Q: What does r²SCAN+rVV10 give for rutile-structured TiO2 with 1 magnesium substituted for titanium and 1 missing oxygen atom per 8 formula units (lowest arrangement found, (110) film clamped to the lattice of RuO2, space group P1) (remark: not checked against measurements; for one orientation of the dopants)?
A: The mean bond length of Mg is 1.981 Å, the shortest bond of Mg is 1.927 Å, the effective coordination number of Mg is 4.8, the largest displacement of Mg from its ideal site is 0.19 Å, the mean bond length of Ti is 1.930 Å and the shortest bond of Ti is 1.763 Å.

Task: estimate the rev-vdW-DF2//r²SCAN+rVV10 result for thiophene adsorbed on diamond(100)-(2×1), with one H on each dimer atom (coverage 0.99 per nm², intact) (remark: not checked against measurements).
Answer: adsorption energy (negative if bound) -0.32 eV

Task: estimate the optB88-vdW//rev-vdW-DF2 result for the AlH2(Me-amd) fragment at the Al/Sc-terminated Al3Sc (111) surface (Me-amd: N,N'-dimethylacetamidinate) (remark: the same calculation in rev-vdW-DF2 missed its lab check; some starts fell apart, so it may be short-lived).
Answer: adsorption energy (negative if bound) -1.49 eV and formation energy (against Al(s), CH4(g), NH3(g) and H2(g)) 2.34 eV

Q: What does optB88-vdW//rev-vdW-DF2 give for CHCOH on the (10-11) surface of ruthenium (remark: the same calculation in rev-vdW-DF2 missed its lab check on binding energies)?
A: The harmonic free energy of adsorption at 10 Pa (200 °C) is -2.52 eV, the harmonic free energy of adsorption at 10 Pa (300 °C) is -2.24 eV and the harmonic free energy of adsorption at 10 Pa (400 °C) is -1.97 eV.

Task: estimate the transition-state theory on HSE06-D3(BJ)//r²SCAN+rVV10 result for the reaction Cl* + H* → HCl(g) (recombinative desorption) at the two atoms of one dimer (Ge-Cl and Si-H) on otherwise unpassivated Ge(001)-(2×1) (2.56 nm² cell) (remark: r2SCAN+rVV10 missed its lab check on barriers; the products lie above the transition state; the saddle may be that of another motion).
Answer: log10 of the rate constant of crossing the barrier in s⁻¹ (300 °C) -3.4, log10 of the rate constant of crossing the barrier in s⁻¹ (400 °C) -0.7 and log10 of the rate constant of crossing the barrier in s⁻¹ (500 °C) 1.3

Q: What does HSE06 on r²SCAN geometries give for an In atom (bonded to 6 O; 3.14 Å from the defect) at interstitial H (charge +1; as a hydroxyl; nearest metals Ga at 2.3 Å, In at 2.6 Å, In at 2.8 Å, In at 3.0 Å and In at 3.0 Å) in amorphous In-Ga mixed oxide with a molar In-to-Ga ratio of 3:1 (remark: such values missed their lab check, which had only other elements; a learned potential made the glass)?
A: The quadrupole coupling C_Q of ¹¹⁵In is 270 MHz.

Task: estimate the r²SCAN with HSE06 band edges + a polaron self-interaction correction result for the Be_Al defect in ordered Sc0.125Al0.875N [Cm] (an ordered alloy, on the 2a site with 4 N neighbours at a mean 1.91 Å) (remark: the host's gap may be too narrow; this method missed its lab check).
Answer: transition level above valence band (0/-1) 1.61 eV and transition level below conduction band (0/-1) 3.73 eV

Q: What does r²SCAN+rVV10 give for Ce-doped tetragonal HfO2 (P42/nmc) with 12.5% of the cation sites substituted (clamped to the polar phase's (111) plane at 0% biaxial strain, in its own lowest orientation, one quasi-random Hf28Ce4O64 cell) (remark: the tetragonal cell is distorted, and is tetragonal only on average)?
A: The effective coordination number of Ce is 7.6, the mean bond length of Ce is 2.311 Å, the effective coordination number of Hf is 6.7, the mean bond length of Hf is 2.134 Å, the effective coordination number of O is 3.4 and the mean bond length of O is 2.152 Å.

Task: estimate the DFT (r2SCAN) result for substitutional Na solute on the Zn site at a coherent (111) twin boundary in zinc(II) selenide (ZnSe) [F-43m] (a rotation twin, charge -1).
Answer: Bader charge of Na (on the site nearest the fault plane) 0.82 e, distance from Na to its nearest atom (on the site nearest the fault plane) 2.667 Å, Bader charge of Na (far from the fault) 0.82 e and distance from Na to its nearest atom (far from the fault) 2.664 Å

Q: What does HSE06 (partly with r²SCAN force constants) + T-matrix and Boltzmann transport give for the Ba_Al defect in alpha-aluminum oxide (charge -1, Ba relaxed off the site, no free-carrier scattering, 1e20 defects/cm³, averaged over directions) (remark: the same calculation in r2SCAN missed its lab check on dopants that give free carriers; the defect's scattering is probably a little low)?
A: The lattice thermal conductivity at 300 K (free paths limited by boundaries to 20 nm) is 9.74 W/(m K), the lattice thermal conductivity at 300 K (free paths limited by boundaries to 100 nm) is 14.4 W/(m K) and the lattice thermal conductivity at 300 K (free paths limited by boundaries to 1000 nm) is 20.3 W/(m K).

Task: estimate the r²SCAN-D4//ωB97X-D3(BJ) result for dissociative electron ionisation of an isolated GeOI2 molecule into GeI2⁺, atomic oxygen and 2 outgoing electrons (remark: not checked against measurements).
Answer: thermochemical threshold energy at 0 K 12.49 eV

Q: What does RPBE give for an Al-N3 dangling bond near the polar Al0.25Ga0.75N/Si3N4 interfaces (0.7 Å into the Al0.25Ga0.75N from interface 1, the metal face, (0001), of Al0.25Ga0.75N against Si3N4, total charge 0, reaction: among the atoms of Al-H + HF, a step that breaks Al-H and N-H and forms H-H) (remark: one path at one site in one model; not checked against measurements)?
A: The energy of the initial state relative to the neutral passivated site alone and HF in the gas is -0.20 eV, the energy of the final state relative to the neutral passivated site alone and HF in the gas is -0.38 eV and the reaction energy from separated reactants to separated products is -1.55 eV.